Simulation summary

With HSE06 + transition-state theory with a kT/h prefactor, we obtain for normal O site near the interface of an amorphous Al2O3 film on amorphous InGaZnO4 (1.4 Å into the amorphous Al2O3 from interface 2, total charge +1, reaction: among the atoms of O-H, a step that breaks In-O, In-O, In-O, Zn-O, O-Al, O-H, Al-O and Al-O and forms In-O, In-O, In-O, O-Al, O-Al and O-H) (remark: one path at one site in one model; a more direct path may be much lower; may include a change elsewhere in the stack; the products have a lower arrangement; not checked against measurements) a common logarithm of the zero-point-corrected back-reaction rate in s⁻¹ at 125 °C of 0.8 and a common logarithm of the zero-point-corrected back-reaction rate in s⁻¹ at 400 °C of 6.0. With HSE06 on r2SCAN geometries, we obtain for an O atom (bonded to 2 Ga and 1 Zn at 1.83 to 1.99 Å) (the lower in coupling of 2 such) in amorphous InGaZnO4 of low density (4.75 g/cm³) (defect-free, quenched sample 1) (remark: such values missed their lab check; a learned potential made the glass) a ¹⁷O QCC (C_Q) of 4.93 MHz. Calculations on adsorbed NH3 + adsorbed Br → adsorbed NH2 + adsorbed HBr on Si-terminated tetragonal MoSi2(112) with harmonic transition-state theory on r2SCAN+rVV10//rev-vdW-DF2 (remark: the same calculation in rev-vdW-DF2 missed its lab check on barriers) yield a common logarithm of the rate constant of the back reaction in s⁻¹ per site, at 300 °C and unit coverages of 12.2. With HISS, we obtain for O-deficient site (V_O) with added H close to the a-Al2O3/a-In3GaZn2O8 interface (2.6 Å into the amorphous In3GaZn2O8 from interface 1) (remark: one site in one model; one charge is only metastable; the glass itself may hold the carrier; the passivant doesn't stay bonded at the defect; includes a wider rearrangement of the stack; its depth differs with its charge; the same calculation in HSE06 missed its lab check) a (+3/+2) charge transition level above the VBM of amorphous In3GaZn2O8 of 3.93 eV.